Simulation summary

Si dangling bond (three O back bonds) near the SiO2/Si(001) interface (model 4), 3.3 Å into the amorphous SiO2 from interface 1, EF at the VBM of Si, vs. H2 molecules
functional: HISS
remark: one site in one model; not checked against measurements
E_form(q = 0) with respect to the H-passivated site: 2.04 eV
E_form(q = -1) with respect to the H-passivated site: 4.57 eV

Si_2O≡Si• defect near the interface of the Al-doped HfO2/SiO2/Si(001) stack, 0.6 Å into the Si from interface 1, the upper (001) face of Si against SiO2, Fermi level at the VBM of Si, against H2 molecules
functional: DFT (r2SCAN)
remark: one site in one model; not checked against measurements
E_form(q = +1) with respect to the H-passivated site: 1.23 eV
E_form(q = 0) with respect to the H-passivated site: 1.31 eV
E_form(q = -1) with respect to the H-passivated site: 2.27 eV